Rb2Y6ThHf3O18 (space group P21/m) by r²SCAN+rVV10 -> energy of formation -3.67 eV/atom
AsP3Rh7 (space group I4/mmm) by r2SCAN meta-GGA -> energy of formation -0.75 eV/atom
InRbSeTe (space group Fmmm) by r²SCAN+rVV10 -> energy of formation -0.99 eV/atom
Al8CsRh10Te2 (space group Amm2) by r2SCAN meta-GGA -> energy of formation -1.02 eV/atom
CLaN4Sc3Ta (space group C2/m) by r2SCAN meta-GGA -> energy of formation -1.62 eV/atom
Sr3Pd4H11 (space group Fmm2) by r2SCAN meta-GGA -> energy of formation -0.45 eV/atom
In2Hf4N3 (space group R-3m) by r2SCAN meta-GGA -> energy of formation -1.12 eV/atom
SnTe (space group P213) by r²SCAN+rVV10 -> energy of formation -0.25 eV/atom; vs experiment: SnTe (cubic, Fm-3m): formation enthalpy -61.1 kJ/mol